Calculations on SiH₃⁻ formation through loss of neutral SiH₃O in DEA to gaseous (SiH₃)₂O with B2GP-PLYP-D3(BJ)//ωB97X-D3(BJ) (remark: not checked against measurements) yield a thermodynamic threshold energy at 0 K of 4.28 eV.